Computed values

Cu1 Pt1 (space group P4/mmm) | r2SCAN+rVV10 | average volume per atom: 13.4 Å^3/atom
SnGe2C (space group R3m), at 6 GPa | HSE06 | average volume per atom: 18.2 Å^3/atom